Simulation summary

* Si, pair made of substitutional nitrogen and substitutional antimony, trigonal C_3v center, charge q = 0: PBEsol at r²SCAN's lattice average distance between the defect N and its 3 neighbouring Si atoms in a supercell of 64 lattice sites sampled at a single k-point 1.840 Å